Computed values

Pd(111)/Pca2_1-ZrO$_2$(111)/Pd(111) junction in short circuit, 6 cation planes thick, fcc Pd strained to fit the film, abrupt single-domain model, polarization counted from cubic fluorite, planes counted from the interface that the polarization points away from by r2SCAN+rVV10 (remark: not checked against measurements) => out-of-plane polar displacement of cations relative to anions in cation layer 1 0.14 angstrom, out-of-plane polar displacement of cations relative to anions in cation layer 2 0.17 angstrom, out-of-plane polar displacement of cations relative to anions in cation layer 3 0.16 angstrom, out-of-plane polar displacement of cations relative to anions in cation layer 4 0.16 angstrom, out-of-plane polar displacement of cations relative to anions in cation layer 5 0.16 angstrom, out-of-plane polar displacement of cations relative to anions in cation layer 6 0.21 angstrom
short-circuited ZrN(111)/Zn$_{0.67}$Mg$_{0.33}$O(0001)/ZrN(111) capacitor with a wurtzite film and N-terminated electrodes, 8 cation planes thick, ordered alloy with zigzag chains of the rarer cation, rock-salt ZrN strained to fit the film, abrupt single-domain model, planes counted from the interface that the polarization points away from by r2SCAN+rVV10 (remark: not checked against measurements; an electrode reconstructed) => out-of-plane polar displacement of cations relative to anions in cation layer 1 0.58 angstrom, out-of-plane polar displacement of cations relative to anions in cation layer 2 0.60 angstrom, out-of-plane polar displacement of cations relative to anions in cation layer 3 0.59 angstrom, out-of-plane polar displacement of cations relative to anions in cation layer 4 0.59 angstrom, out-of-plane polar displacement of cations relative to anions in cation layer 5 0.59 angstrom, out-of-plane polar displacement of cations relative to anions in cation layer 6 0.59 angstrom
Pt(111)/Pca2_1-Hf$_{0.5}$Zr$_{0.5}$O$_2$(111)/Pt(111) junction in short circuit, 6 cation planes thick, ordered alloy, fcc Pt strained to fit the film, abrupt single-domain model, polarization counted from cubic fluorite, polarized from bottom to top, with one O vacancy just above cation plane 5 from the bottom (by its place in the cubic fluorite), on a site that is fourfold in the bulk, one per 45 Å², neutral cell, planes counted from the interface that the polarization points away from by r2SCAN+rVV10 (remark: not checked against measurements; an electrode reconstructed) => out-of-plane polar displacement of cations relative to anions in cation layer 1 0.07 angstrom, out-of-plane polar displacement of cations relative to anions in cation layer 2 0.12 angstrom, out-of-plane polar displacement of cations relative to anions in cation layer 3 0.12 angstrom, out-of-plane polar displacement of cations relative to anions in cation layer 4 0.12 angstrom, out-of-plane polar displacement of cations relative to anions in cation layer 5 0.13 angstrom, out-of-plane polar displacement of cations relative to anions in cation layer 6 0.44 angstrom
(001)-oriented polar orthorhombic Hf$_{0.5}$Zr$_{0.5}$O$_2$ (space group Pca2_1) between short-circuited titanium-terminated TiN(111) electrodes, 8 cation planes thick, ordered alloy, rock-salt TiN strained to fit the film, abrupt single-domain model, polarization counted from cubic fluorite, with Ta in place of all the outermost cations and 1/2 O added for each outermost cation at its top interface, polarized away from the top interface, planes counted from the interface that the polarization points away from by r2SCAN+rVV10 (remark: not checked against measurements; the film became distorted at an interface) => out-of-plane polar displacement of cations relative to anions in cation layer 1 0.11 angstrom, out-of-plane polar displacement of cations relative to anions in cation layer 2 0.21 angstrom, out-of-plane polar displacement of cations relative to anions in cation layer 3 0.24 angstrom, out-of-plane polar displacement of cations relative to anions in cation layer 4 0.25 angstrom, out-of-plane polar displacement of cations relative to anions in cation layer 5 0.24 angstrom, out-of-plane polar displacement of cations relative to anions in cation layer 6 0.24 angstrom
a shorted capacitor of wurtzite Al0.75Y0.25N (0001) between Co(0001) electrodes, 8 cation planes thick, ordered alloy with zigzag chains of the rarer cation, hcp Co strained to fit the film, abrupt single-domain model, planes counted from the interface that the polarization points away from by r2SCAN+rVV10 (remark: not checked against measurements) => out-of-plane polar displacement of cations relative to anions in cation layer 1 0.57 angstrom, out-of-plane polar displacement of cations relative to anions in cation layer 2 0.57 angstrom, out-of-plane polar displacement of cations relative to anions in cation layer 3 0.58 angstrom, out-of-plane polar displacement of cations relative to anions in cation layer 4 0.58 angstrom, out-of-plane polar displacement of cations relative to anions in cation layer 5 0.58 angstrom, out-of-plane polar displacement of cations relative to anions in cation layer 6 0.58 angstrom